Compound  Space group  Method  Volume [Å³ per atom]
AlSe  #12  LDA  25